Compound  Symmetry  Method  Electron effective mass m* [m₀]
Pb2Sb2S5  No. 62  r2SCAN+rVV10  0.46
Li6NBr3  No. 225  r2SCAN meta-GGA  0.37
gadolinium aluminum chromium sulfide (Gd3AlCrS7)  No. 1  r2SCAN meta-GGA  8.80
TlPO3  P-421c  r2SCAN meta-GGA  0.69
LiNbO3-type NiPbO3  -  r2SCAN+U  0.27
α-NaOH  No. 63  r2SCAN+rVV10  0.51
GeO  No. 57  r2SCAN+rVV10  0.50
H3O5BeP  No. 33  r2SCAN meta-GGA  0.55